Computed values

Electrons in CuAu-ordered CuInS$_2$ [P-4m2, tetragonal] was studied in r2SCAN+SOC (remark: The undoped crystal's own electrons and holes change the coefficient by 10 μV/K or more up to 10¹⁸ per cm³ at 600 K and up to 10¹⁹ at 900 K, and the second set's often at heavier doping and lower temperature too. Those values hang on the gap, and on giving electrons and holes the same relaxation time. r2SCAN usually makes a gap too narrow. HSE06 gives these bands a gap of 1.12 eV), where its Seebeck coefficient at 900 K (doping 1e+18 per cm³) equals -127 μV/K, its Seebeck coefficient at 900 K (doping 1e+19 per cm³) equals -150 μV/K and its Seebeck coefficient at 900 K (doping 1e+20 per cm³) equals -79 μV/K.
Holes in ordered CuBSe$_{0.5}$S$_{1.5}$ [C2, monoclinic] was studied in r2SCAN+SOC, where its Seebeck coefficient at 900 K (doping 1e+18 per cm³) equals 737 μV/K, its Seebeck coefficient at 900 K (doping 1e+19 per cm³) equals 539 μV/K, its Seebeck coefficient at 900 K (doping 1e+20 per cm³) equals 346 μV/K and its Seebeck coefficient at 900 K (doping 1e+21 per cm³) equals 176 μV/K.
Within HSE06+SOC, holes in AsS2 [C2] is found to have a Seebeck coefficient at 900 K (doping 1e+18 per cm³) of 705 μV/K, a Seebeck coefficient at 900 K (doping 1e+19 per cm³) of 507 μV/K, a Seebeck coefficient at 900 K (doping 1e+20 per cm³) of 312 μV/K and a Seebeck coefficient at 900 K (doping 1e+21 per cm³) of 134 μV/K.
Holes in Li$_3$Sc(BO$_3$)$_2$ [P2$_1$/c, monoclinic] was studied in r2SCAN+SOC, where its Seebeck coefficient at 900 K (doping 1e+18 per cm³) equals 826 μV/K, its Seebeck coefficient at 900 K (doping 1e+19 per cm³) equals 628 μV/K, its Seebeck coefficient at 900 K (doping 1e+20 per cm³) equals 429 μV/K and its Seebeck coefficient at 900 K (doping 1e+21 per cm³) equals 232 μV/K.
Within HSE06+SOC, electrons in ordered Sn$_{0.5}$Ge$_{0.5}$Te [R3m, rhombohedral] is found to have a Seebeck coefficient at 900 K (doping 1e+18 per cm³) of -96 μV/K, a Seebeck coefficient at 900 K (doping 1e+19 per cm³) of -116 μV/K, a Seebeck coefficient at 900 K (doping 1e+20 per cm³) of -200 μV/K and a Seebeck coefficient at 900 K (doping 1e+21 per cm³) of -104 μV/K.
Within r2SCAN+SOC, holes in AgBiMo2O8 [I-4] (remark: The holes are so heavy that they may hop rather than move in bands, which the calculation assumes) is found to have a Seebeck coefficient at 900 K (doping 1e+18 per cm³) of 862 μV/K, a Seebeck coefficient at 900 K (doping 1e+19 per cm³) of 664 μV/K, a Seebeck coefficient at 900 K (doping 1e+20 per cm³) of 465 μV/K and a Seebeck coefficient at 900 K (doping 1e+21 per cm³) of 267 μV/K.
Within r2SCAN+SOC, holes in CdIn$_2$Se$_4$ [I-42m, tetragonal] is found to have a Seebeck coefficient at 900 K (doping 1e+18 per cm³) of 694 μV/K, a Seebeck coefficient at 900 K (doping 1e+19 per cm³) of 502 μV/K, a Seebeck coefficient at 900 K (doping 1e+20 per cm³) of 311 μV/K and a Seebeck coefficient at 900 K (doping 1e+21 per cm³) of 149 μV/K.
Holes in Ba$_3$NF$_3$ [P2$_1$/m, monoclinic] was studied in r2SCAN+SOC (remark: The undoped crystal's own electrons and holes change the coefficient by 10 μV/K or more up to 10¹⁸ per cm³ at 900 K, and the second set's often at heavier doping and lower temperature too. Those values hang on the gap, and on giving electrons and holes the same relaxation time. r2SCAN usually makes a gap too narrow. HSE06 gives these bands a gap of 2.27 eV), where its Seebeck coefficient at 900 K (doping 1e+18 per cm³) equals 795 μV/K, its Seebeck coefficient at 900 K (doping 1e+19 per cm³) equals 610 μV/K, its Seebeck coefficient at 900 K (doping 1e+20 per cm³) equals 412 μV/K and its Seebeck coefficient at 900 K (doping 1e+21 per cm³) equals 212 μV/K.
Holes in La3AgGeS7 [P63] was studied in HSE06+SOC, where its Seebeck coefficient at 900 K (doping 1e+18 per cm³) equals 724 μV/K, its Seebeck coefficient at 900 K (doping 1e+19 per cm³) equals 526 μV/K, its Seebeck coefficient at 900 K (doping 1e+20 per cm³) equals 329 μV/K and its Seebeck coefficient at 900 K (doping 1e+21 per cm³) equals 141 μV/K.
Holes in NaCl-type SnS was studied in r2SCAN+SOC (remark: The undoped crystal's own electrons and holes change the coefficient by 10 μV/K or more up to 10¹⁹ per cm³ at 300 K, up to 10²⁰ at 600 K and up to 10²⁰ at 900 K, and the second set's often at heavier doping and lower temperature too. Those values, of which some even have their sign reversed, hang on the gap, and on giving electrons and holes the same relaxation time. r2SCAN usually makes a gap too narrow. HSE06 gives these bands a gap of 0.15 eV), where its Seebeck coefficient at 900 K (doping 1e+18 per cm³) equals -15 μV/K, its Seebeck coefficient at 900 K (doping 1e+19 per cm³) equals 4 μV/K, its Seebeck coefficient at 900 K (doping 1e+20 per cm³) equals 125 μV/K and its Seebeck coefficient at 900 K (doping 1e+21 per cm³) equals 95 μV/K.
Holes in PbS [Cmcm, orthorhombic] was studied in HSE06+SOC, where its Seebeck coefficient at 900 K (doping 1e+18 per cm³) equals 635 μV/K, its Seebeck coefficient at 900 K (doping 1e+19 per cm³) equals 439 μV/K, its Seebeck coefficient at 900 K (doping 1e+20 per cm³) equals 254 μV/K and its Seebeck coefficient at 900 K (doping 1e+21 per cm³) equals 116 μV/K.
Electrons in Ca3InAs2N [Immm] was studied in r2SCAN+SOC (remark: The undoped crystal's own electrons and holes change the coefficient by 10 μV/K or more up to 10¹⁸ per cm³ at 300 K, up to 10¹⁹ at 600 K and up to 10²⁰ at 900 K, and the second set's often at heavier doping and lower temperature too. Those values hang on the gap, and on giving electrons and holes the same relaxation time. r2SCAN usually makes a gap too narrow. HSE06 gives these bands a gap of 0.02 eV), where its Seebeck coefficient at 900 K (doping 1e+18 per cm³) equals -98 μV/K, its Seebeck coefficient at 900 K (doping 1e+19 per cm³) equals -112 μV/K and its Seebeck coefficient at 900 K (doping 1e+20 per cm³) equals -145 μV/K.
Within HSE06+SOC, electrons in ramsdellite-type TiO$_2$ is found to have a Seebeck coefficient at 900 K (doping 1e+18 per cm³) of -832 μV/K, a Seebeck coefficient at 900 K (doping 1e+19 per cm³) of -634 μV/K, a Seebeck coefficient at 900 K (doping 1e+20 per cm³) of -436 μV/K and a Seebeck coefficient at 900 K (doping 1e+21 per cm³) of -242 μV/K.
Holes in BaYAgSe$_3$ [Cmcm, orthorhombic] was studied in HSE06+SOC, where its Seebeck coefficient at 900 K (doping 1e+18 per cm³) equals 624 μV/K, its Seebeck coefficient at 900 K (doping 1e+19 per cm³) equals 427 μV/K, its Seebeck coefficient at 900 K (doping 1e+20 per cm³) equals 241 μV/K and its Seebeck coefficient at 900 K (doping 1e+21 per cm³) equals 94 μV/K.
Holes in MgTi$_2$O$_5$ [Cmc2$_1$, orthorhombic] was studied in HSE06+SOC, where its Seebeck coefficient at 900 K (doping 1e+18 per cm³) equals 834 μV/K, its Seebeck coefficient at 900 K (doping 1e+19 per cm³) equals 636 μV/K, its Seebeck coefficient at 900 K (doping 1e+20 per cm³) equals 438 μV/K and its Seebeck coefficient at 900 K (doping 1e+21 per cm³) equals 244 μV/K.
Holes in Sc$_2$SiO$_5$ [I4$_1$/amd, tetragonal] was studied in HSE06+SOC, where its Seebeck coefficient at 900 K (doping 1e+18 per cm³) equals 843 μV/K, its Seebeck coefficient at 900 K (doping 1e+19 per cm³) equals 645 μV/K, its Seebeck coefficient at 900 K (doping 1e+20 per cm³) equals 447 μV/K and its Seebeck coefficient at 900 K (doping 1e+21 per cm³) equals 251 μV/K.